{"compound": "MgP2", "space_group": "P41212", "method": "DFT-r2SCAN", "mh* along the lightest direction [m0]": 1.36, "highest hole effective mass in any crystal direction [m0]": 1.77, "hole density-of-states effective mass [m0]": 3.91, "energy separation between the highest and second-highest valence bands at the VBM k-point [eV]": 0.23, "minimum splitting between the top two valence bands near the VBM [eV]": 0.00, "energy separation between the VBM and the opposite-spin valence band edge [eV]": 0.00}